Ge2Sb2Te5 (Cm), +2.4% uniaxial strain along [010], other dimensions held
functional: DFT (PBEsol)
mean distance to the nearest neighbour: 2.842 Å
shortest distance from Ge to its first shell of neighbours: 2.738 Å
longest distance from Ge to its first shell of neighbours: 3.231 Å

IrPdNi2Si4 (Pm), +2% equibiaxial strain in (010), other strain components zero
functional: DFT (PBEsol)
mean distance to the nearest neighbour: 2.357 Å
shortest distance from Ni to its first shell of neighbours: 2.296 Å
longest distance from Ni to its first shell of neighbours: 2.885 Å